When a surface Ta atom (bonded to 5 N, and to Cl of the adsorbate; 0.5 Å below the adsorbate-free surface's top heavy atom) beside adsorbed atomic Cl on clean c-TaN(100) with a distorted structure (adsorbate coverage of 0.65 per nm²) is calculated with PBEsol ΔSCF on r2SCAN+rVV10 geometries (remark: its lab check passed, but had no case like this; the thin slab distorts; the surface is metastable, as it has a lower form; the slab is probably too thin, so it may be 0.4 eV off), the Ta 4f7/2 core-level shift with respect to the substrate line is -0.04 eV.
When a Ta atom (in Cl4Ta; bonded to 4 Cl, and to 3 Rh of the surface) of the adsorbed product of the step TaCl5 → TaCl4* + Cl* on clean (111) surface of rhodium (adsorbate coverage of 1.01 per nm²) is calculated with r2SCAN ΔSCF on r2SCAN+rVV10 geometries (remark: not checked against measurements; the product may have lower forms; less sure for a transition metal in a compound), the work-function-corrected Ta 4f7/2 binding energy shift vs. Ta with 5 bonded Cl neighbours in TaCl5 vapour (Φ of the adsorbate-free surface added) is -4.32 eV, the initial-state Ta 4f7/2 binding energy shift (vs. Ta bound to 5 Cl in gaseous TaCl5, work function of the adsorbate-free surface added) is -1.33 eV and the final-state (FS) term of the Ta 4f7/2 CLS (ref. Ta bound to 5 Cl in TaCl5 gas, adsorbate-free surface WF added) is -2.99 eV.